Task: estimate the optB88-vdW//r²SCAN+rVV10 result for the reaction RuO4 → RuO3* + O* at a full inhibitor layer of butyltrihydroxysilane (bound by Si(nBu)(OH)3 → SiC4H11O3* + ½ H2; 5.1 per nm²), less one molecule per cell, on clean Ru(0001) (1.57 nm² cell) (remark: not checked against measurements; from a constrained structure, not a true saddle; the reference layer relaxed to a lower form; the top may be a constrained point on the way into the layer).
Answer: TS energy relative to separated reactants -0.29 eV and ΔETS, inhibited minus uninhibited surface, each at its best site 4.27 eV

Q: What does r²SCAN+rVV10 give for the reaction MoO2(acac)2 → C10H13MoO6* + H* (by C-H scission; MoO2(acac)2 = bis(acetylacetonato)dioxomolybdenum) at a full inhibitor layer of butanethiol (bound by BuSH → C4H9S* + ½ H2; 6.1 per nm²) on clean W(110) (1.48 nm² cell) (remark: not checked against measurements; from a constrained structure, not a true saddle)?
A: The TS energy relative to separated reactants is 5.69 eV, the activation energy Ea referenced to the adsorbed state is 6.39 eV and the ΔETS, inhibited minus uninhibited surface, each at its best site is 11.99 eV.